Simulation summary

crystal, space group, case, theory, calculated E_g [eV]
tetragonal KRbLi2Te2, P4mm, -, DD-PBE0, 3.76
tetragonal TaNb5W2, I4/mmm, "(100) surface plane, 6.9 Å film", HSE06, 0.00